{"compound": "amorphous InGaZnO4 of low density (5.24 g/cm³)", "system": "O atom (bonded to 1 Ga and 2 Zn; 3.36 Å from the defect) at an O vacancy holding two H (charge +2; as one H on metal and a hydroxyl; the missing O was bonded to 2 Ga and 1 Zn; nearest metals Ga at 1.7 Å, Ga at 1.9 Å, In at 4.0 Å, Ga at 4.0 Å and Zn at 4.2 Å)", "method": "r2SCAN", "remark": "not checked against measurements; a learned potential made the glass; without the cell's charged background, about 0.2 eV higher per unit of positive charge; with the core hole its sign may differ", "initial-state oxygen 1s core-electron binding energy minus its mean value in the film without defects [eV]": -0.12, "O 1s binding energy shift in the initial-state approximation, relative to the same atom without the defect [eV]": 0.18}